Simulation summary

1. Mg$_{2}$ZrO$_{4}$ in Fd$\bar{3}$m, cubic, V$_\text{Mg}^{0}$ center, 28-atom cell, from the pure elements: DFT (LDA) (remark: doubtful: it includes the strain energy of another functional's geometry) defect formation energy 9.9 eV
2. Ti$_{3}$Nb$_{2}$ in I4/mmm, tetragonal, V$_\text{Nb}^{0}$ center, 25-atom cell, Nb-rich: PET-OMAD-S (machine-learned potential) defect formation energy 1.4 eV
3. RhCu in I4$_{1}$/amd, tetragonal, Rh$_\text{Cu}^{0}$ center, 32-atom cell, Cu-rich: rev-vdW-DF2 (remark: doubtful: it includes the strain energy of another functional's geometry) defect formation energy -0.2 eV
4. Mg5ZnO6 in P-3m1, neutral O vacancy (site 3 of 3), 48-atom cell, from the pure elements: SevenNet-l3i5 (machine-learned potential) defect formation energy 5.2 eV
5. Y$_{3}$Pd$_{12}$Bi in P4/mmm, tetragonal, V$_\text{Pd}^{0}$ center (site 5 of 5), 32-atom cell, from the pure elements: r²SCAN+SOC defect formation energy 1.2 eV
6. Sn$_{2}$Si$_{5}$CGe$_{6}$ in P1, triclinic, V$_\text{Sn}^{0}$ center, 42-atom cell, from the pure elements: DFT (LDA) (remark: doubtful: it includes the strain energy of another functional's geometry) defect formation energy 3.0 eV
7. LaCu5 in F-43m, neutral H interstitial, 24-atom cell, La-rich: DFT-HSE06 (remark: doubtful: it includes the strain energy of another functional's geometry) defect formation energy 0.0 eV
8. SnHfNb$_{2}$S$_{8}$ in P2/m, monoclinic, V$_\text{S}^{0}$ center (next to 1 Nb and 2 Sn), 24-atom cell, from the pure elements: rVV10 defect formation energy 0.9 eV
9. Ti2PtAl3 in Imma, neutral O interstitial, 24-atom cell, from the pure elements: DFT-PBEsol defect formation energy -2.7 eV
10. Ga8TeSe5S2 in P1, neutral Ga vacancy (site 3 of 8), 32-atom cell, from the pure elements: r²SCAN+D3(BJ) (remark: doubtful) defect formation energy 2.5 eV
11. ZnIn$_{2}$TiO$_{6}$ in R3, rhombohedral, O$_\text{i}^{0}$ center, 40-atom cell, from the pure elements: r²SCAN+D3(BJ)-ATM defect formation energy 1.5 eV
12. Rb$_{2}$KTlBr$_{4}$ in P2/m, monoclinic, V$_\text{Br}^{0}$ center (next to 2 K, 3 Rb and 1 Tl), 32-atom cell, from the pure elements: DFT-r2SCAN defect formation energy 4.2 eV
13. Hf$_{2}$FeCu in Fm$\bar{3}$m, cubic, Cu$_\text{Hf}^{0}$ center, 32-atom cell, from the pure elements: r²SCAN+rVV10 (remark: doubtful: it includes the strain energy of another functional's geometry) defect formation energy 1.5 eV
14. Hf$_{2}$TiV$_{2}$Se$_{10}$ in P$\bar{3}$m1, trigonal, Ti$_\text{Hf}^{0}$ center, 45-atom cell, from the pure elements: MACE-MPA-0 (machine-learned potential) (remark: doubtful: it includes the strain energy of another functional's geometry) defect formation energy 0.5 eV
15. W$_{2}$RuCuAl$_{4}$ in Pmm2, orthorhombic, Cu$_\text{Al}^{0}$ center (next to 8 Al and 4 W), 32-atom cell, from the pure elements: DFT-PBEsol defect formation energy 1.1 eV
16. Mg3MoO6 in R3, neutral Mg vacancy (site 3 of 3), 70-atom cell, from the pure elements: OFR2 (remark: doubtful: it includes the strain energy of another functional's geometry) defect formation energy 8.0 eV
17. TaCrGaC in P$\bar{6}$m2, hexagonal, V$_\text{Cr}^{0}$ center, 32-atom cell, from the pure elements: DFT-HSE06 (remark: doubtful: it includes the strain energy of another functional's geometry) defect formation energy 2.7 eV
18. Ca3CoIn3Sn2 in P-62m, neutral Sn-on-Ca antisite, 27-atom cell, from the pure elements: r²SCAN+rVV10 (remark: doubtful: it includes the strain energy of another functional's geometry) defect formation energy 1.2 eV
19. Cu7Zn2 in P-62m, neutral Cu vacancy (12-fold site), 27-atom cell, Zn-rich: DFT-PBEsol (remark: doubtful) defect formation energy 0.9 eV
20. Cs$_{2}$SnCl$_{2}$I$_{2}$ in I4/mmm, tetragonal, Sn$_\text{I}^{0}$ center, 35-atom cell, from the pure elements: MACE-MPA-0 (machine-learned potential) defect formation energy 3.8 eV
21. anti-Th3P4-type Yb$_{4}$As$_{3}$, V$_\text{As}^{0}$ center, 28-atom cell, As-rich: DFT-r2SCAN defect formation energy 1.0 eV
22. AuAg2 in I4/mmm, neutral Ag-on-Au antisite, 27-atom cell, Au-rich: DFT-HSE06 (remark: doubtful: it includes the strain energy of another functional's geometry) defect formation energy 0.1 eV
23. WAl$_{5}$ in P$\bar{1}$, triclinic, W$_\text{Al}^{0}$ center (next to 9 Al and 3 W), 36-atom cell, W-rich: PET-OMAD-S (machine-learned potential) defect formation energy 0.7 eV
24. RuRhAl$_{12}$ in Amm2, orthorhombic, N$_\text{i}^{0}$ center, 28-atom cell, from the pure elements: DFT-HSE06 (remark: doubtful: it includes the strain energy of another functional's geometry) defect formation energy -1.5 eV